At the HSE03 level, SiWO₄ (Cmmm, orthorhombic) shows a calculated band gap of 0.00 eV.